DFT results

HgKS (space group C2/m) / DFT (PBEsol) / bulk modulus 30 GPa
ZnMgSSe (10-10) (space group P63mc), d_slab = 10.4 Å / HSE06 hybrid DFT / mean distance to the nearest neighbour 2.359 Å / distance between the film's outermost nuclei 9.666 Å / shortest distance between two atoms 2.180 Å
Ag8In (space group I4/mmm), (100) surface, 8.7 Å film / r2SCAN+D3(BJ)-ATM / work function 4.20 eV
Sn2AuSb (11-20) (space group R-3m), d_slab = 6.3 Å / TM / work function 4.26 eV
Al8In2N8SbAs (space group P-4) / r2SCAN meta-GGA / energy of mixing from InAl4N4As and InAl4N4Sb in the I-4 structure 5.842 meV/atom
Al2Mg2Se3Te2 (space group P-3m1), point defect Mg_Al[0], periodic cell with 63 atoms / vdW-DF2 / computed widest gap near the Fermi level 1.938 eV / computed gap between filled and empty levels 0.000 eV
Co6Cr2MnGe3 (space group C2/m) / DFT (PBEsol) / formation energy -0.12 eV per atom
FeVMn4Ge2N2 (space group I422) / BEEF-vdW (remark: doubtful: the cells may be in different spin or electronic states, so their differences needn't come from the stated change) / energy of mixing from Mn2FeGeN and Mn2VGeN in the I4/mcm structure -7.003 meV/atom
VBaAsO6 (11-20) (space group P312), d_slab = 7.5 Å / SCAN / ionization potential 7.31 eV
wurtzite GaAs (space group P63mc), Pt substituting for Ga, 4.17% Pt / DFT (PBEsol) (remark: doubtful: the moment doesn't fit the electron count, so bands are partly filled on this k-mesh) / computed gap between filled and empty levels 0.000 eV
Ni2SeTe2 (001) (space group P-1), d_slab = 9.9 Å / PET-OMat-S (machine-learned potential) (remark: doubtful: the cells may differ in a second way, such as a distortion that only some of them made, so their differences needn't come from the stated change) / surface energy 0.04 J/m²
SrPo (space group Fm-3m) / HSE06 hybrid DFT / computed band gap 2.25 eV
Zr3TaSe7Te (space group Cm), sheet, 2 layers / rVV10 / work function 5.11 eV
MnTiSb (space group P4/nmm) / DFT (PBEsol) / bulk modulus 126 GPa
Ag2UF8 (space group I4/mmm) / HISS / volume 17.1 Å³ per atom
Sn8IrCa2 (space group P4/mmm) / optB88-vdW / density of states within about 0.4 eV of the Fermi level 0.403 states/eV per atom
CoFeTi2Sb2 (space group I-42d) / DFT (PBEsol) / computed band gap 0.00 eV
fcc Ir (space group Fm-3m), Hf substituting for Ir, 1 in 27 / optB88-vdW / density of states within about 0.4 eV of the Fermi level 0.909 states/eV per atom
Ga4PdIr2Ba (11-20) (space group R-3m), d_slab = 8.5 Å / r2SCAN meta-GGA / computed band gap 0.00 eV
Au2CaSiS4 (space group I222) / DFT (PBEsol) / volume 22.2 Å³ per atom
CdBeSe2 (space group Pmc21) / DFT (PBEsol) (remark: without LO-TO splitting) / highest zone-center phonon frequency 519 cm⁻¹
Ga2Al2NPAs2 (space group C2) / AM05 / energy of mixing from Ga4NPAs2 and Al4NPAs2 in the I-42m structure -0.667 meV/atom
Al2InAsSb2 (010) (space group Imm2), d_slab = 6.5 Å / TASK / electron affinity 4.59 eV
ZrTi2Ru3 (space group P4/mmm), (110) surface, 6.6 Å film / GAM / density of states within about 0.2 eV of the Fermi level 0.808 states/eV per atom